DFT results

With PBEsol, we obtain for Al₃Cu₃Co₂ [#47] a lowest optical phonon at the zone centre (negative if imaginary) of 109.3 cm⁻¹.